DFT results

NbP [I41md, #109], (110) facet, film 7.1 angstroms in thickness / r2SCAN (remark: doubtful: it includes the strain energy of another functional's geometry) / surface energy: 2.3 J m-2
Sn2GeSe6 [C2/m, #12], neutral missing selenium atom (next to 2 Ge and 1 Sn), 27-atom cell, chemical potentials of the pure elements / LDA (remark: doubtful: it includes the strain energy of another functional's geometry) / defect formation enthalpy ΔH_f: 0.6 eV
Ga2AlAsSb2 [Imm2] / PET-OMat-S+D3(BJ) (machine-learned potential) / cell volume per atom: 27 Å3/atom
Pb6S5Se [P-3m1], (10-10) surface, 11.1 Å film / LAK / CBM depth below vacuum: 3.8 eV
Cd2Hg2ZnTe5 [R3m, #160], (11-20) facet, film 6.9 angstroms in thickness / LDA / ionization energy: 5.3 eV
Ba2SrHfTi2O9 [Cmmm, #65] / PBEsol+U (remark: doubtful) / hole effective mass (harmonic mean over directions): 1.146 m₀
Na3BSe3 [C2/c, #15] / r2SCAN+D3(BJ) / hole effective mass (harmonic mean over directions): 1.408 m₀
HfSi3O8 [C2, #5], neutral missing silicon atom (site 2 of 2), 24-atom cell, chemical potentials of the pure elements / MACE-MPA-0 (machine-learned potential) / defect formation enthalpy ΔH_f: 13.1 eV
cuprite (Cu2O), substitutional fluorine on the oxygen site, site fraction 1/8 / RPBE (remark: doubtful) / total magnetization of the cell: 0.001 μB / maximum atom-resolved spin moment: 0.000 μB
HgSnNP [P3m1, #156] / PBE / B_0: 64 GPa
Ti2CN [Amm2, #38], neutral missing carbon atom (site 2 of 3), 24-atom cell, chemical potentials of the pure elements / MACE-MPA-0 (machine-learned potential) / defect formation enthalpy ΔH_f: 1.1 eV
ordered Cd0.5Zn0.5Se [P3m1, #156], (11-20) facet, film 10.3 angstroms in thickness / r2SCAN+D3(BJ)-ATM / ionization energy: 6.0 eV
Ta2VC3 [Immm, #71], (001) facet, film 18.5 angstroms in thickness / PBEsol / surface energy: 3.8 J m-2
ordered Ga0.5Al0.5P [P3m1, #156], (11-20) facet, film 3.8 angstroms in thickness / PET-OMat-S (machine-learned potential) / surface energy: 0.6 J m-2
Fe2CoNiB2 [Fmm2, #42], (110) facet, film 5.3 angstroms in thickness / PBEsol / electronic density of states near the Fermi level (within about 0.2 eV): 0.823 states/eV per atom / spin polarization P close to the Fermi level: -40.35 % / maximum atom-resolved spin moment: 2.553 μB
GaAl2Sb3 [P3m1, #156], (11-20) facet, film 8.8 angstroms in thickness / PBEsol / calculated lowest direct bandgap: 1.150 eV
Ag6Cr2O8BrCl [P4mm, #99] / LDA (remark: doubtful: the cell and its end members may not have kept one structure) / Ag3CrO4Cl–Ag3CrO4Br mixing energy (P4/nmm endmembers as reference): 0.697 meV per atom
MnZnS2 [P3m1], (11-20) surface, 7.7 Å film / r2SCAN (remark: not the ground state) / maximum atom-resolved spin moment: 4.423 μB
CsI, film, in (110) orientation,, slab thickness of about 10 Å / PBEsol / ionization energy: 5.0 eV
Mo6C5 [C2/m], (110) surface, 8.8 Å film / r2SCAN / mean nearest-neighbour distance: 2.003 Å / film thickness (nucleus to nucleus): 7.449 Å / minimum nearest-neighbour distance: 1.937 Å
Y2C, (11-20) film, about 7 Å thick / PBE / workfunction: 2.8 eV
InAlNSb [P3m1] / PBE / electronic density of states near the Fermi level (within about 0.4 eV): 0.228 states/eV per atom
Ga4AlAs4Sb [Cm, #8] / r2SCAN (remark: doubtful: it includes the strain energy of another functional's geometry) / formation enthalpy: -0.4 eV per atom
4H-ZnS, (10-10) facet, film 16.7 angstroms in thickness / PBE / ionization energy: 5.8 eV [measured: ZnS (phase not stated): ionisation energy = 7.5 eV (photothreshold)]
ordered Sn0.25Ge0.625Si0.125 [R3m, #160], neutral missing silicon atom, 32 atoms/cell / r2SCAN / electronic density of states near the Fermi level (within about 0.4 eV): 0.174 states/eV per atom
Au3AgIn [P3m1] / PET-OMat-S (machine-learned potential) / cell volume per atom: 21 Å3/atom
cubic Ag2O, (111) facet, film 10.9 angstroms in thickness / HSEsol / calculated band gap: 1.5 eV [measured: bulk Ag2O (Pn-3m): band gap = 1.35 eV (approximate)]
Sb2Se2Te [R-3m, #166], 2D sheet, layer count 2 / r2SCAN+D4 (remark: doubtful: the k-points may have missed a band edge, or a crossing of bands) / CBM depth below vacuum: 4.6 eV
Bi2Sb2Se3TeS2 [Cm, #8] / PBE+D3(BJ) / cell volume per atom: 27 Å3/atom
GeSi5 [Imm2, #44], (100) facet, H-terminated 3.9 Å slab / PBE (remark: doubtful: it includes the strain energy of another functional's geometry) / E_surf with the bulk solid and H2 molecules as reference states: 0.120 J m-2
rutile-type SiO2, neutral missing silicon atom, 24 atoms/cell / LAK / total magnetization of the cell: 3.944 μB / maximum atom-resolved spin moment: 0.540 μB
3R-MoSSe [R3m, #160], 2D sheet, layer count 2 / optB86b-vdW / calculated lowest direct bandgap: 1.153 eV